First-principles data

Formula	Space group	Method	Result	lab value
SrZr₃N₄	Pm3̄m, #221	r2SCAN+rVV10	calculated density 6.62 g cm⁻³; formation energy ΔE_cp relative to the most competing phases 263 meV/atom; E_coh per atom 6.47 eV per atom; DOS at the Fermi level 0.22 per eV per atom	-
α-Sm₂Mo₃O₁₂	-	r²SCAN	calculated density 5.45 g cm⁻³; formation energy ΔE_cp relative to the most competing phases -23 meV/atom	Sm2Mo3O12 (phase not stated): density 5.36 g/cm³